DFT results

formula & symmetry & case & method & ionization potential (IP) [eV] \\
\hline
(013) In2 O5 Sn1 surface & Pnma & - & r²SCAN & 6.87 \\
(0001) Ba8 Hf3 O24 Ta4 surface & P-3m1 & - & r²SCAN & 5.04 \\
alpha-Ga4GeO8 & C2/m & (20-1) surface & r²SCAN & 8.18 \\
(001) Ga2 S3 surface & I4$_1$/amd & - & r²SCAN & 6.06 \\